r2SCAN+rVV10//rev-vdW-DF2 gives SiH$_{3}$N(CH$_{3}$)$_{2}$ adsorbed on a MnP-type RhSi(011) slab (axes b < a < c), Si-terminated and precovered with 7.6 Cl per nm² (periodic surface cell of 1.58 square nanometres) (remark: the same calculation in rev-vdW-DF2 missed its lab check on clean surfaces; the layer rearranges into a higher form than its reference, and a lower one may exist) an energy of adsorption (negative = exothermic) of -1.14 eV.

RPBE-D3//r2SCAN+rVV10 predicts that Si(OEt)4 adsorbed on α-cristobalite SiO2(101) with 4.9 F per nm² (0.61 intact molecules per nm²) (remark: not checked against measurements) has an adsorption energy, defined as E(adsorbate/surface) − E(surface) − E(free adsorbate) of -0.58 eV.

RPBE//rev-vdW-DF2 gives Zn(C2H5)(acac) adsorbed on Pt(111) (acac: acetylacetonate) (remark: the same calculation in rev-vdW-DF2 missed its lab check; a bond is so stretched that an adsorbate may be little more than its pieces; a pose with a barely broken bond is lower; some starts fell apart, so it may be short-lived) an energy of adsorption (negative = exothermic) of 0.00 eV and a formation energy ΔE$_{f}$ with respect to solid zinc and gaseous CH$_{4}$, H$_{2}$O and H$_{2}$ of 7.79 eV.

rev-vdW-DF2 gives CH$_{3}$OH adsorbed on a Ru(10-15) slab already carrying 2.4 Me-amd per nm² (1.69 nm² cell, Me-amd: N,N'-dimethylacetamidinate) (remark: this method missed its lab check on clean surfaces) an energy of adsorption (negative = exothermic) of -0.69 eV.

r2SCAN+rVV10 gives Mo(CO)6 on GaN(0001) terminated by a 3:1 mix of NH2 and NH3 on the top Ga atoms (coverage 0.95 per nm², intact) (remark: not checked against measurements; the slab has an unscreened polarization field) an adsorption energy, defined as E(adsorbate/surface) − E(surface) − E(free adsorbate) of -0.48 eV.

rev-vdW-DF2 predicts that Mo(acac)3 adsorbed on Mo(110) precovered with 8.0 CO per nm² (1.75 nm² cell, acac: acetylacetonate) (remark: this method missed its lab check on clean surfaces) has an energy of adsorption (negative = exothermic) of -3.19 eV and a change in adsorbate binding energy from the clean surface (positive = weakened, negative = strengthened) of 3.65 eV.

HSE06-D3//r2SCAN+rVV10 gives SiH(NMe2)3 adsorbed on hydroxylated monoclinic HfO2(001), with 7.6 bridging OH per nm² (0.95 intact molecules per nm²) (remark: not checked against measurements) an adsorption energy, defined as E(adsorbate/surface) − E(surface) − E(free adsorbate) of -1.22 eV.

ωB97M-V//r2SCAN+rVV10 predicts that BF$_{3}$/monolayer WS$_{2}$, freestanding (0.72 intact molecules per nm²) (remark: not checked against measurements) has an adsorption energy, defined as E(adsorbate/surface) − E(surface) − E(free adsorbate) of -0.26 eV.

rev-vdW-DF2 gives MoBr4 adsorbed on Si-terminated Mo3Si(110) precovered with 17.7 Mo per nm² (1.35 nm² cell) (remark: this method missed its lab check on clean surfaces; an adsorbed state may be short-lived; it may split as it lands) an energy of adsorption (negative = exothermic) of -7.42 eV.

optB88-vdW//rev-vdW-DF2 predicts that Al(CH3)2Cl adsorbed on Al-terminated Al3Ta(110) precovered with 3.6 N(CH3)2 per nm² (1.4 nm² cell) (remark: the same calculation in rev-vdW-DF2 missed its lab check on clean surfaces) has an energy of adsorption (negative = exothermic) of -0.71 eV and a change in adsorbate binding energy from the clean surface (positive = weakened, negative = strengthened) of 0.77 eV.

rev-vdW-DF2 gives CH$_{4}$ adsorbed on the Cu(100)-c(2×2)-Cl adlayer surface (θ_Cl = 0.5 ML, 4-fold hollow sites) (0.99 intact molecules per nm²) (remark: not checked against measurements) an adsorption energy, defined as E(adsorbate/surface) − E(surface) − E(free adsorbate) of -0.12 eV.

rev-vdW-DF2//r2SCAN+rVV10 predicts that acetylacetone (enol) adsorbed on amorphous Si3N4 with 4.3 F and 4.3 NH per nm² (0.86 intact molecules per nm²) (remark: not checked against measurements; one small patch, and a learned potential made the glass; the surface is metastable, as it has a lower form) has an adsorption energy, defined as E(adsorbate/surface) − E(surface) − E(free adsorbate) of -0.75 eV.

r2SCAN+rVV10//rev-vdW-DF2 gives Ni(dmap)2 adsorbed on Ni/Si-terminated NiSi(111) precovered with 7.8 Ni per nm² (1.54 nm² cell, dmap: 1-dimethylamino-2-propoxide) (remark: the same calculation in rev-vdW-DF2 missed its lab check on clean surfaces) an energy of adsorption (negative = exothermic) of -3.63 eV.

optB88-vdW//rev-vdW-DF2 gives SiH3CH3 adsorbed on Si-terminated IrSi(011) (axes b < a < c) precovered with 2.5 CH2CHCH2 per nm² (periodic surface cell of 1.57 square nanometres) (remark: the same calculation in rev-vdW-DF2 missed its lab check on clean surfaces) an energy of adsorption (negative = exothermic) of -0.40 eV.

optB88-vdW//rev-vdW-DF2 gives RhCp(CO)2 adsorbed on Rh(211) precovered with 1.7 (Cp) per nm² (periodic surface cell of 1.78 square nanometres) (remark: the same calculation in rev-vdW-DF2 missed its lab check on clean surfaces; the layer rearranges into a higher form than its reference, and a lower one may exist; an adsorbate's ring lies on the surface, and has nearly left its metal; the search may have missed a lower arrangement of the layer) an energy of adsorption (negative = exothermic) of -4.00 eV.

rev-vdW-DF2 gives B2H6 adsorbed on θ-TaN(0001), with a full layer of NH in the places of the next N (coverage 1.12 per nm², intact) (remark: not checked against measurements; an idealized termination) an adsorption energy, defined as E(adsorbate/surface) − E(surface) − E(free adsorbate) of -0.28 eV.